Simulation summary

* reaction of the SiGe model cluster SiH(GeH3)2-GeH3 with HF2⁻ and NH4⁺ in water that breaks the Si–Ge bond, 3 additional explicit water molecules, 1 M preassociated etchant, associative pathway: PBE0-D3(BJ)/SMD//B3LYP-D4 (remark: this method missed its lab check; no saddle was found, so a constrained structure stands in for it; in ωB97M-V/SMD it lies below a neighboring minimum, so is no barrier from that side) ΔG‡ of the second TS (Si–Ge scission with H transfer, 25 °C) measured from the separated reactants 96.9 kJ/mol
* Be-substituted BP (F-43m, B-site dopant fraction 3.12%, dopant concentration 1.3×10²¹ cm⁻³), non-SOC calculation, ordered array of neutral impurities, host at its undoped r2SCAN lattice constants: LAK on r²SCAN geometries (remark: the same calculation in HSE06 missed its lab check) optical effective mass of holes m*_opt 0.429 m0, unscreened Drude plasma energy 2.07 eV
* a shorted capacitor of tetragonal (P4mm) BaTiO3 (001) between VN(001) electrodes, 16 cation planes thick, ending in TiO2 below and BaO above, rock-salt VN strained to fit the film, abrupt single-domain model, polarized toward the top interface: LDA on r²SCAN+rVV10 geometries (remark: the same calculation in HSE06 missed its lab check; carriers spilled into the film in r2SCAN+rVV10, so barriers and fields reflect a pinned band edge, not the interface) electron Schottky barrier height with polarization pointing away from the interface -0.18 eV, φBn at the interface where P points from the film into the electrode -0.08 eV, Φp (P pointing away from the interface) 1.95 eV, Schottky barrier for holes ΦBp (P toward the contact) 1.86 eV
* β-Si3N4 (P6_3/m), Rh_Si, charge 0, spin 1/2, about Cs symmetry, nucleus: Si with 4 N at 1.69 to 1.74 Å, 3.13 Å from the atom with the most spin, mean of 2 alike: r²SCAN on HSE06 geometries (remark: the isotropic part lacks core polarization) ²⁹Si isotropic hf coupling (Axx + Ayy + Azz)/3 -22.1 MHz, A_dip(²⁹Si) (A∥ = A_iso + 2A_dip) -1.73 MHz
* polar o-HfO2 with 6.25% of the cations replaced by Sr and 3.12% of the O sites left vacant as compensation, -2% biaxially strained (001) film, disorder represented by a single Hf30Sr2O62 SQS, concerted polarization flip via Pbcm as the oxygens pass between cations from one side of their plane to the other: r²SCAN+rVV10 (remark: not checked against measurements) ferroelectric switching barrier 126.6 meV per formula unit, energy of the switched state relative to the initial state, with the dopant sites unchanged 0.0 meV per formula unit, spontaneous polarisation along c, taken as half the switched charge 61.7 μC cm⁻²
* 4H-SiC (P63mc), Mg on Si's site next to a vacancy of Si, on the quasi-cubic site of Si and the quasi-cubic site of Si, net spin 0 μB at charge 0 and 1 μB at charge -1, in a metastable form at charge 0: HISS (remark: the same atoms are lower as another defect; may be a broken-symmetry spin state; such values missed their lab check) photon energy of vertical emission on electron capture at charge 0, if radiative 2.30 eV, Franck-Condon photoionization energy for electron release from charge -1 3.24 eV, vertical emission energy for radiative hole capture at charge state -1 0.44 eV, vertical photoionization energy for hole emission from charge state 0 1.38 eV
* sinoite (Si2N2O), Ni_Si, charge -1, spin 3/2, about C1 symmetry, nucleus: Si with 1 O at 1.59 Å and 3 N at 1.73 to 1.74 Å, 3.15 Å from the atom with the most spin: PBEsol on HSE06 geometries net unpaired spin inside the atomic Voronoi polyhedron 0.014 electrons
* Hf on Ta's site in amorphous Ir45Ta55, mean over sites: PBEsol on r²SCAN geometries (remark: the same calculation in r2SCAN missed its lab check; a learned potential made the glass; only 1 site gave a value; sites were chosen for an easy hop of the host's atom) Ea(vacancy hop) − Ea(Ta self-hop), from barrier difference minus vacancy binding -1.26 eV
* monoclinic ZrO2 (P2_1/c), (Ga_Zr–V_O) defect complex, charge +2, spin 1/2, on the O site with 3 Zr at a mean 2.09 Å, about C1 symmetry, nucleus: Zr with 7 O at 2.04 to 2.30 Å, 4.47 Å from the atom with the most spin: r²SCAN on HSE06 geometries quadrupolar coupling constant of ⁹¹Zr -24.9 MHz, net unpaired spin inside the atomic Voronoi polyhedron 0.001 electrons
* RhCl(PF3)2* → RhCl(PF3)* + PF3* on Rh(211) precovered with 5.6 Al atoms/nm², 1.78 nm² surface supercell: harmonic transition-state theory on RPBE//rev-vdW-DF2 (remark: an adsorbed state may be short-lived; it may split as it lands; may be too fast, as any rise to the separated fragments isn't counted) 200 °C forward rate constant, log10(k/s⁻¹) 7.4, 300 °C forward rate constant, log10(k/s⁻¹) 8.3, 400 °C forward rate constant, log10(k/s⁻¹) 9.0
* H interstitial defect near the Si3N4–GaN(1-100) interface, 5.8 Å into the GaN from interface 2, bonded to 1 Ga + 1 N at charge +1, bonded to 3 Ga at charge -1: HSE06 (remark: one site in one model; shallow levels aren't counted) q(EF = E_VBM), GaN 1 e, lowest-energy charge state with the Fermi level at the GaN CBM -1 e
* orthorhombic Si2CN4 (Aea2), Ni_Si, at chemical potentials of 0 eV (Ni) and -2.98 eV (Si) with respect to the elemental reference phases: r²SCAN with HSE06 band edges (remark: the host itself is unstable; the chemical potentials are unsure; an unsure finite-size correction; not checked against measurements) E_f(q = -3, EF = E_VBM) 13.63 eV, E_f(q = -4, EF = E_VBM) 19.56 eV
* gas-phase dissociation PH(NEtMe)2 → PH(NEtMe) + NEtMe: ωB97M-V//ωB97X-D3(BJ) (remark: not checked against measurements) dissociation energy at 0 K 2.86 eV
* pristine (0001) facet of Ru, ordered monolayer of the sulfonic acid C10H5F17O3S (R-SO3H → RSO3* + ½ H2, R = 1H,1H,2H,2H-perfluorodecyl), 3.17 molecules/nm², 2 per cell: rev-vdW-DF2 (remark: not checked against measurements) energy change per molecule on reaction of the gas with the uncoated surface (negative if energy is released) -2.47 eV, reaction energy per unit area relative to the uncoated surface and gas-phase molecules (negative = favorable) -7.8 eV/nm², bare-substrate work function 5.35 eV
* anatase TiO2/SnO2 (001) superlattice, alternating layers 2 and 1 cation planes thick, no external stress, I41/amd structure, ideal anatase setting with a ≤ b: PBEsol (remark: the same calculation in PBEsol on the r2SCAN+rVV10 structure missed its lab check) ion-clamped dielectric constant in the a direction 5.86, relative permittivity at optical frequencies for E ∥ b 5.86, high-frequency relative permittivity parallel to the c axis 5.46
* wurtzite ZnO (P63mc), Br on O's site, charge +1, no free-carrier scattering, averaged over directions: r²SCAN + T-matrix and Boltzmann transport (remark: this method missed its lab check on dopants that give free carriers; the defect's scattering is probably a little low) defect density required to reduce the lattice thermal conductivity by 10% at 300 K 1.2e+19 per cm³, defect density required to reduce the lattice thermal conductivity by 50% at 300 K 2.1e+20 per cm³